DFT results

With r2SCAN+rVV10, we obtain for the reaction Ru(tmm)(CO)3 → C7H5O3Ru* + H* (by C-H scission; Ru(tmm)(CO)3 = tricarbonyl(trimethylenemethane)ruthenium) at a full inhibitor layer of butanoic acid (bound by nPrCOOH → C4H7O2* + ½ H2; 6.3 per nm²), less one molecule per cell, on clean Ru(0001) surface (A = 1.57 nm² per cell) (remark: the inhibitors move aside, over an unknown barrier) a C–H distance of the forming or breaking bond in the activated complex of 1.92 Å, a H–Ru distance of the forming or breaking bond in the activated complex of 1.60 Å and a C–Ru distance of the forming or breaking bond in the activated complex of 2.08 Å.
Calculations on the reaction Mo(C6H6)2 → C12H11Mo* + H* (by C-H scission) at a full inhibitor layer of aniline (bound by aniline → C6H6N* + ½ H2; 2.7 per nm²) on clean W(110) surface (A = 1.48 nm² per cell) with r2SCAN+rVV10 (remark: the inhibitors move aside, over an unknown barrier) yield a C–H distance of the forming or breaking bond in the activated complex of 1.53 Å, a H–W distance of the forming or breaking bond in the activated complex of 3.16 Å and a C–W distance of the forming or breaking bond in the activated complex of 2.27 Å.
With r2SCAN+rVV10, we obtain for the reaction Ru(EtCp)2 → C14H17Ru* + H* (by C-H scission; Ru(EtCp)2 = bis(ethylcyclopentadienyl)ruthenium) at a full inhibitor layer of (dimethylamino)dimethyl(octyl)silane (bound by SiMe2(nOct)(NMe2) → SiC12H28N* + ½ H2; 1.3 per nm²), less one molecule per cell, on bare Cu(111) (1.48 nm² cell) a C–H distance of the forming or breaking bond in the activated complex of 1.51 Å, a H–Cu distance of the forming or breaking bond in the activated complex of 1.54 Å and a C–Cu distance of the forming or breaking bond in the activated complex of 2.12 Å.